Simulation summary

With PBEsol, we obtain for Na4BaO3 (P-6m2) a volume per atom of 16 Å³/atom.

Calculations on GaHf₂Sb₃ (P4̄m2, tetragonal) with r2SCAN+rVV10 yield a volume per atom of 22 Å³/atom.

Calculations on SrEuF4 (P4/mmm) with r2SCAN yield a volume per atom of 16 Å³/atom.

Calculations on BiNbTa₂ (P4/mmm, tetragonal) with r2SCAN+rVV10 yield a volume per atom of 22 Å³/atom.

With r2SCAN, we obtain for Ni₂CeBaN₂ (Pmn2₁, orthorhombic) a volume per atom of 17 Å³/atom.

Calculations on CeRaN₂ (R3̄m, rhombohedral) with r2SCAN yield a volume per atom of 20 Å³/atom.

With r2SCAN, we obtain for Fe₄MgLiP₄ (P3̄m1, trigonal) a volume per atom of 16 Å³/atom.

With r2SCAN+rVV10, we obtain for Ba₂SiSe₄ (Pnma, orthorhombic) a volume per atom of 30 Å³/atom.

With r2SCAN, we obtain for Ca₂Si (dicalcium silicide) (P6₃/mmc, hexagonal) a volume per atom of 26 Å³/atom.

Calculations on La2MgNi2 (P4/mbm) with r2SCAN yield a volume per atom of 23 Å³/atom.

With r2SCAN+rVV10, we obtain for BeRb₂S₂ (Ibam, orthorhombic) a volume per atom of 26 Å³/atom.

Calculations on Si₂O₉P₂ (R3̄m, rhombohedral) with r2SCAN yield a volume per atom of 14 Å³/atom.